Calculated properties

crystal; symmetry; functional; density [g/cm³]; signed distance to the hull of all other phases (positive above) [meV atom⁻¹]; cohesive energy E_c [eV per atom]; lab value
wurtz-stannite AgCd2GaS4; -; DFT-r2SCAN; 4.69; -1; 3.18; density 4.726 g/cm³ (orthorhombic, X-ray density)
Cu2MnSiSe4; Pmn21; r2SCAN+rVV10; 5.11; 7; 3.91; -